Computed values

crystal	case	theory	remark	result
m-HfO2	lithium in an interstitial position, in the lowest form on its migration path	GGA-PBEsol	not checked against measurements	V_rel (q = +1, E_F = VBM) 2.2 Å^3; Ω_rel for q = +1 with E_F at the conduction-band minimum 3.7 Å^3
4H-SiC	aluminum-vacancy pair (Al_Si–V_Si), in the lowest form on its migration path	HSE06 hybrid DFT	a rival form or path lies close; the pair may not be bound; the supercell may bias an open shell's anisotropy; not checked against measurements	lowest principal elastic dipole moment at charge -1 and E_F = E_v (positive sign: defect expands the lattice) -21.8 eV; P_2 (principal elastic dipole components ordered P_1 ≤ P_2 ≤ P_3, positive = expansive), q = -1, E_F = E_VBM -7.4 eV; maximum principal elastic dipole, charge -1, E_F − E_VBM = 0 (positive for expansion) 5.6 eV
reaction in which H2O2 oxidizes the Si-Si bond of the silicon model cluster SiH2(OH)-SiH2F in water	3 further explicit waters, etchant at 1 mol/L, multistep oxidation	r2SCAN-D4/SMD//B3LYP-D4	this method missed its lab check	relative Gibbs energy of the pre-reactive complex (25 °C, separated reactants as zero) 13.5 kJ/mol; free energy of the intermediate before bond cleavage with respect to the isolated reactants at 25 °C 18.8 kJ/mol; Gibbs energy at 25 °C of the 2nd TS (forming bond Si–O, breaking bonds Si–Si and O–O, 2 hydrogen transfers) minus that of the separated reactants 23.8 kJ/mol; product-complex free energy at 25 °C, referenced to the free reactants -551.0 kJ/mol
low-density a-InGaZnO4 model with ρ = 5.53 g·cm⁻³	O atom (bonded to 1 In, 1 Ga and 2 Zn; to 1 In, 1 Ga and 1 Zn without the defect; 3.32 Å from the defect) at interstitial H (charge -1; as a hydroxyl; nearest metals Zn at 2.4 Å, Ga at 2.4 Å, Ga at 2.5 Å, Ga at 2.6 Å and In at 2.7 Å)	r2SCAN meta-GGA	not checked against measurements; a learned potential made the glass; metals trap two of the electrons, and in HSE06 such forms are almost never as stable as charge +1; includes a lasting rearrangement of the glass; without the cell's charged background, about 0.2 eV higher per unit of positive charge; with the core hole its sign may differ	initial-state chemical shift of the O 1s binding energy from its mean in the defect-free film -0.22 eV; change in the atom's initial-state O 1s binding energy on introducing the defect -0.39 eV
one tantalum atom incorporated on the aluminum sublattice in the outermost plane of the aluminum-terminated (100) face of RuAl	-	rev-vdW-DF2	-	vertical position of Ta above the clean surface's outermost atoms 0.09 Å; off-site relaxation distance of tantalum 0.09 Å; shortest Ta–Ru distance 2.49 Å; shortest Ta–Al distance 2.94 Å; partial charge on Ta from Bader analysis 0.84 e; maximal displacement magnitude among host atoms 0.07 Å
α-quartz SiO2	boron-phosphorus pair (B_Si–P_Si), charge -1, spin 1/2, about C1 symmetry, nucleus: O with 1 B at 1.49 Å and 1 P at 1.60 Å, 1.6 Å from the atom with the most spin	DD-PBE0 on HSE06 geometries	this charge is never the stable one	isotropic part of the ¹⁷O hyperfine tensor -100 MHz; electron–nuclear dipolar coupling constant T for ¹⁷O (A∥ = A_iso + 2T) -35.2 MHz; ¹⁷O quadrupole coupling constant -6.92 MHz; Voronoi spin population of the atom 0.188 electrons
e + InCl2(NiPr2) → Cl + InCl(NiPr2)+ + 2e (dissociative ionization, gas phase)	-	B2GP-PLYP-D3(BJ)//ωB97X-D3(BJ)	not checked against measurements	thermochemical threshold at 0 K 10.39 eV
bare Mo(110)	reaction C2H3O* + H2 → C2H4O + H* at a full inhibitor layer of acetic acid (bound by AcOH → C2H3O* + O* + ½ H2; 3.9 per nm²), 1.54 nm² cell, gas at 10 Pa	transition-state theory on r2SCAN+rVV10	this method missed its lab check on layers' densities and losses	activation energy of the reaction from the adsorbed state, from the local Arrhenius slope at 250 °C 0.24 eV; lg(A/s⁻¹) for the forward reaction of the adsorbed reactant, T = 250 °C 9.3; log10 of the rate constant from the adsorbed state in s⁻¹ at 250 °C 7.0; log10(k_−1/s⁻¹) for the reverse step at 250 °C 7.8; activation energy from the local Arrhenius slope for gaseous product desorption at 250 °C 1.44 eV; log10(ν_des / s⁻¹) of the gaseous product at 250 °C 18.7
CH3C(CH)NH2 on Si-terminated CoSi2(111)	-	rev-vdW-DF2	-	adsorbate net charge from Bader charge analysis -0.48 e; adsorption-induced work function shift Δφ for a surface area of 1.12 nm² per adsorbate -1.09 eV; upper end of the adsorbate's harmonic vibrational spectrum 3513 cm^-1
[Sc(SO4)(H2O)5]⁺ in aqueous solution	pentagonal bipyramidal, singlet, ligand bound by 2 sulfuryl O; ligand, in any protonation state: sulfate	B3LYP-D4/C-PCM with no outer waters	-	bond length from Sc to the ligand's sulfuryl O 2.146 Å; shortest scandium–water bond length 2.166 Å; max. scandium–water bond length r(Sc–O_w) 2.223 Å
gas-phase reaction Cu(nacnac)(vtms) → Cu(nacnac) + SiMe3(vinyl)	nacnac: N,N'-dimethyl-2,4-pentanediiminato, vtms: vinyltrimethylsilane	a collision-limit estimate on CCSD(T)//PBE0-D3(BJ)	not checked against measurements	upper-limit estimate of log10(k_∞ / s⁻¹) at T = 200 °C 3.3; upper-limit estimate of log10(k_∞ / s⁻¹) at T = 300 °C 6.3; upper-limit estimate of log10(k_∞ / s⁻¹) at T = 400 °C 8.3
H2 on substrate-free graphene	coverage 0.77 per nm², intact	r2SCAN+rVV10	-	Q_Bader(adsorbate), net 0.00 e; Δφ upon adsorption 0.00 eV